DD-PBE0 on HSE06 geometries run on zinc-blende GaAs, N_As–Ga_As center, charge +1, spin 1/2, about C1 symmetry, nucleus: As with 4 Ga at 2.45 to 2.47 Å, 3.83 Å from the atom with the most spin finished: quadrupole coupling eQVzz/h of ⁷⁵As = 31.3 MHz, net spin on the atom (in its Voronoi cell) = 0.042 electrons